DFT results

crystal; symmetry; functional; result
F13Sb2; P-1; hybrid DFT (HSE06); calculated bandgap energy 0.00 eV
CaB3O3(OH)5·H2O; P-1; r²SCAN+rVV10; "per-atom electron population of the occupied H(1s) states 0.4; occupied H 1s band center relative to the valence band maximum -6.30 eV; per-atom electron population of the occupied B(2p) states 1.1; occupied B 2p band center relative to the valence band maximum -5.02 eV; per-atom electron population of the occupied O(2p) states 5.0; occupied O 2p band center relative to the valence band maximum -2.94 eV"
Br6GeIn2Sn; P4mm; r²SCAN+rVV10; "nearest-neighbour Ge–Br distance 2.47 angstrom; nearest-neighbour Sn–Br distance 2.79 angstrom; nearest-neighbour In–Br distance 3.33 angstrom"
BaIn2Pd3; Cmcm; DFT (r2SCAN); DOS(EF) 0.32 per eV per atom
KLaCr2O8; P21/c; DFT (r2SCAN); "average QTAIM atomic volume of K 19.0 Å^3; average QTAIM atomic volume of La 17.9 Å^3; average QTAIM atomic volume of Cr 7.2 Å^3; average QTAIM atomic volume of O 16.1 Å^3"
Ga3IrY; P21/m; DFT (r2SCAN); "average Bader charge of Y 1.64 e; average Bader charge of Ir -1.55 e; average Bader charge of Ga -0.03 e"
Ca2MgSr3; Cmmm; DFT (r2SCAN); DOS(EF) 1.20 per eV per atom
AuIr2Te3Y6; C2/m; r²SCAN+rVV10; "reflectivity (450 nm) 35 %; reflectivity (550 nm) 30 %; reflectivity (633 nm) 27 %; reflectivity (650 nm) 30 %"
MgNp3O12Rb2; R-3m; DFT (r2SCAN); "nearest-neighbour Np–O distance 1.86 angstrom; nearest-neighbour Mg–O distance 2.06 angstrom; nearest-neighbour Rb–O distance 3.28 angstrom"
MnO24P6W3; R3; r²SCAN+U; μ0M 0.17 T
Li2Pb3S6U; C2/m; DFT (r2SCAN); CBM effective mass 9.90 mₑ
Li2O4Rb2Th; C2/m; DFT (r2SCAN); "nearest-neighbour Li–O distance 1.93 angstrom; nearest-neighbour Th–O distance 2.30 angstrom; nearest-neighbour Rb–O distance 2.94 angstrom"